Calculated properties

## tetragonal SrRhZn (#129)
PET-MAD-S 1.6 (machine-learned potential) results
lowest zone-center optical phonon frequency (negative if imaginary): 83.50 cm⁻¹

## orthorhombic Rb3K3Te2F2 (#69)
DFT-LDA results
volume: 28.9 Å^3/atom

## trigonal TaWSi2C4 (#156)
DFT (r2SCAN) results
remark: without LO-TO splitting
highest-frequency Γ mode without LO–TO splitting: 827 cm⁻¹

## orthorhombic Ga3AlP3Sb (#38)
DFT (PBEsol) results
volume: 22.1 Å^3/atom

## trigonal BaSrAl2Ga2O8 (#147)
DFT-LDA results
volume: 13.6 Å^3/atom

## ZnTiO3 (Pnma)
MACE-MPA-0 (machine-learned potential) results
volume: 10.3 Å^3/atom

## trigonal Pt2S3Te (#156), -1.5% biaxial strain in the (0001) plane
HSE06+D3(BJ) results
remark: doubtful: it relaxed to a cell whose proportions differ from the given one's by over 8%
lowest zone-center optical phonon frequency (negative if imaginary): 48.45 cm⁻¹

## trigonal ZnHgSeTe (#156), -1.5% biaxial strain in the (001) plane
DFT (r2SCAN) results
volume: 28.4 Å^3/atom